| Compound | Symmetry | Case | Functional | Remark | Formation energy [eV] |
|---|---|---|---|---|---|
| Ag3Cu2Al3 | No. 156 | neutral vacancy on the copper sublattice (V_Cu) (next to 3 Al and 9 Cu), 32-atom supercell, referenced to the pure elements | DFT (LDA) | doubtful: it includes the strain energy of another functional's geometry | 1.16 |